First-principles data

Al(CH₃)₂Cl* + NiCl₂* -> Al(CH₃)₂Cl₂* + NiCl* on Al-terminated NiAl (100) was studied in r2SCAN+rVV10//rev-vdW-DF2 (remark: the same calculation in rev-vdW-DF2 missed its lab check; only an estimate, as no saddle converged; further bonds break past the saddle; the top lies below the separated reactants or products), where its activation barrier with respect to the separately adsorbed reactants equals 0.33 eV.
Within r2SCAN ΔSCF on r2SCAN+rVV10 geometries, a C atom (bonded to 2 H, N and C) of intact adsorbed HNEtMe on bare Rh(111) (coverage 1.01 per nm²) (remark: not checked against measurements) is found to have a core-level C 1s binding-energy shift (relative to C bonded to 2 H, N and C in gaseous HNEtMe, after adding the adsorbate-free surface's work function) of -0.46 eV, an initial-state part of the C 1s shift (relative to C bonded to 2 H, N and C in gaseous HNEtMe, after adding the adsorbate-free surface's work function) of 1.89 eV and a final-state (screening) part of the C 1s shift (relative to C bonded to 2 H, N and C in gaseous HNEtMe, after adding the adsorbate-free surface's work function) of -2.35 eV.
Within HSE06-D3(BJ)//r2SCAN+rVV10 with a ωB97M-V cluster correction, the reaction CH3(g) + H* → CH4(g) (abstraction by a radical) at a surface Ge atom on Ge(110) surface with H termination (1.36 nm² cell) (remark: r2SCAN+rVV10 missed its lab check on barriers; no saddle was found) is found to have an overall activation energy, largest rise from any state to a later one, with desorption included of 0.11 eV.
Within optB88-vdW//rev-vdW-DF2, NO adsorbed on Ir(100) (remark: the same calculation in rev-vdW-DF2 missed its lab check on binding energies) is found to have a harmonic free energy of adsorption at 10 Pa and 200 °C of -1.31 eV, a harmonic free energy of adsorption at 10 Pa and 300 °C of -1.06 eV and a harmonic free energy of adsorption at 10 Pa and 400 °C of -0.82 eV.
Interstitial Ni in monoclinic HfO2 (P21/c) (net spin 1 μB at charge +1 and 0 μB at charge 0) was studied in HISS, where its mass-weighted displacement ΔQ between charge states +1 and 0 equals 10.25 amu^½ Å and its largest atomic displacement between the +1 and 0 charge states equals 1.21 Å.
Within r2SCAN+rVV10, polar orthorhombic (Pca21) ZrO₂ with Y on 3.12% of the cation sites and V on 3.12% of the cation sites (stress-free, one quasi-random Zr30YVO64 cell, uniform polarization reversal with oxygen crossing the cation planes, through Pbcm) (remark: not checked against measurements) is found to have a ferroelectric switching barrier of 124.5 meV per formula unit, an energy offset of the reversed-polarization state from the starting state, without dopant migration of -0.8 meV per formula unit and a spontaneous polarization Ps (half the switched charge along c) of 71.2 μC/cm².
Within DFT-LDA, antipolar orthorhombic (Pbca) Hf0.5Zr0.5O2 with Ga on 12.5% of the cation sites and compensating vacancies on 3.12% of the O sites (clamped to the polar phase's (111) plane at -2% biaxial strain, in its own lowest orientation, one quasi-random Hf14Zr14Ga4O62 cell) (remark: not checked against measurements) is found to have a shortest pseudocubic lattice parameter of 4.930 Å, a middle pseudocubic lattice parameter of 4.972 Å and a largest pseudocubic lattice parameter of 5.138 Å.
polar orthorhombic (Pca21) Hf₀.₅Zr₀.₅O₂ with Sr on 6.25% of the cation sites and Nb on 12.5% of the cation sites (stress-free, one quasi-random Hf13Zr13Nb4Sr2O64 cell, single domain, axis 1 the long one and 3 along the polarization as counted from fluorite) was studied in r2SCAN meta-GGA (remark: not checked against measurements), where its piezoelectric modulus e33 equals -1.25 C/m², its piezoelectric modulus e31 equals -2.69 C/m², its piezoelectric modulus e32 equals -2.26 C/m², its piezoelectric modulus e15 equals -0.25 C/m² and its piezoelectric modulus e24 equals 0.98 C/m².
Within harmonic transition-state theory on RPBE//rev-vdW-DF2, Al(CH₂CHCH₂)Cl₂(ads) → Al(CH₂CHCH₂)Cl(ads) + Cl(ads) on Al-terminated Ni₂Al₃(10-11) is found to have a log10 kf(200 °C) in s⁻¹ of 11.8, a log10 kf(300 °C) in s⁻¹ of 12.0, a log10 kf(400 °C) in s⁻¹ of 12.1, a log10(k_rev/s⁻¹) at 300 °C, per site at unit coverages of 7.4 and a common logarithm of the reaction probability per molecule striking the surface from the gas at 300 °C of 0.0.
the reaction of SiH₂Cl₂ with HBr to form SiHBrCl₂ and H₂ in the gas phase was studied in CCSD(T)//ωB97X-D3(BJ), where its heat of reaction ΔH at 298 K equals -74.0 kJ/mol.
Within HSE06 hybrid DFT, a near-interface O vacancy at SiO₂ on fully relaxed Si₀.₇₅Ge₀.₂₅(001) (3.1 Å into the amorphous SiO2 from interface 1, at a site bonded to 2 Si) (remark: one site in one model; one charge is only metastable; this method missed its lab check) is found to have a thermodynamic charge-state transition energy (+1/0) from the valence band top of Si₀.₇₅Ge₀.₂₅ of -2.41 eV, an energy from the +1/0 defect transition level up to the Si₀.₇₅Ge₀.₂₅ CBM of 3.41 eV, a (+1/0) charge transition level above the VBM of amorphous SiO₂ of 1.71 eV and a trap level (+1/0) below EC of a-SiO₂ of 5.76 eV.
Ga on Ge's site in rutile GeO2 (P42/mnm) (charge -1) was studied in HSE06 (partly with r2SCAN force constants) + T-matrix (remark: not checked against measurements; the defect's scattering is probably a little low; a charged defect's resonance can depend on the cell's size), where its lowest resonance frequency of phonon scattering from scattering phase shifts, sharp and broad resonances alike equals 9.3 THz.